Compound & Space group & System & Method & Remark & Result \\
\hline
C1 Zn2 & Pn-3m, no. 224 & nonmagnetic calculation & DFT-r2SCAN & - & density 5.38 g/cm³; cohesive energy 2.96 eV/atom \\
Hf5 Te4 & I4/m, no. 87 & (110) facet & RPBE & - & adsorption energy of H by RPBE -0.08 eV \\
double perovskite La2MgIrO6 & - & - & DFT-PBEsol & - & energy of formation -2.6 eV/atom \\
Ba1 Cd23 Mg8 Se32 & P-42m, no. 111 & - & HSEsol & - & theoretical band gap 2.0 eV \\
9R-barium manganite & R-3m, no. 166 & - & DFT-r2SCAN & - & net moment 0.0 μB/atom \\
Mn2 Nb1 S6 & C2/m, no. 12 & - & r²SCAN+rVV10 & - & shear modulus 22 GPa; Young's modulus 56 GPa \\
Ag8Cd16AuAl7O32 & C2 & - & DFT-r2SCAN & - & net moment 0.0 μB/atom \\
Ra3CaO4 & C2/m & - & DFT-r2SCAN & - & shear modulus 34 GPa; Young's modulus 86 GPa \\
Ca2 In1 Rh3 & R-3m, no. 166 & - & DFT-r2SCAN & - & volume 19 Å³/atom \\
Sb1 Se4 U1 & P21/m, no. 11 & - & r²SCAN+rVV10 & the magnetic order is undecided & net moment 0.0 μB/atom \\
Ge8 Ni13 Zn1 & P3121, no. 152 & - & DFT-r2SCAN & - & shear modulus 65 GPa; Young's modulus 173 GPa \\
Sc5Te3 & P63/mcm & (10-11) surface & r²SCAN+rVV10 & - & surface energy 1.0 J/m2 \\
Mg5 N4 Zn1 & Pmmn, no. 59 & carbon at an interstitial site & the study of a defect (r²SCAN, against HSE06's band edges) & - & defect's formation energy in mid-gap, under the growth that favours it 3.10 eV; interstitial's formation energy in mid-gap, from its element 2.20 eV \\
Bi1 Cu1 La2 S5 & Pnma, no. 62 & - & DFT-r2SCAN & - & volume 23 Å³/atom \\
Br4 F2 Rb2 Ti1 & I4/mmm, no. 139 & - & HSE06+D3 & - & volume 28 Å³/atom \\
Ca8 Co7 La8 Nb8 O48 Rh1 & P1, no. 1 & - & r²SCAN+U & - & shear modulus 65 GPa; Young's modulus 171 GPa \\